DFT results

anatase-type zirconium oxide, neutral O-site vacancy (V_O), 30-atom cell, Zr-rich
functional: DFT (r2SCAN)
remark: doubtful: it includes the strain energy of another functional's geometry
formation energy: 1.16 eV

Mn3Ni6InGa2 (10-10) surface (space group P-3m1), 7.2 Å film
functional: DFT (PBE)
surface energy: 1.64 J/m2